Simulation summary

Compound; Symmetry; System; Method; Remark; Result
Mg4TeSe2S; P-4m2, no. 115; V_Mg center, 2g site at (0, 0.5, 0.15); r2SCAN+rVV10 with HSE06 band edges; -; "unpaired electron number in the q = -1 state 1; unpaired electron number in the q = -2 state 0.00"
SiSe2; P2_1/c, no. 14; As_Se center, crystallographic site 4e, x/a = 0.49, y/b = 0.19, z/c = 0.73; r2SCAN+rVV10 with HSE06 band edges; -; "unpaired electron number in the q = +1 state 0.00; unpaired electron number in the q = 0 state 1; unpaired electron number in the q = -1 state 0.00"
BaTe2O6; Cmcm, no. 63; S_O center, 4c lattice site at (0, 0.73, 0.25) in reduced coordinates; r2SCAN with HSE06 band edges; further charges may be stable; "unpaired electron number in the q = +2 state 0.00; unpaired electron number in the q = +1 state 1; unpaired electron number in the q = 0 state 0.00"
MgGeSb2; I-42d; Eu on Mg's site; r2SCAN+rVV10 with HSE06 band edges; -; "unpaired electron number in the q = +1 state 6; unpaired electron number in the q = 0 state 7"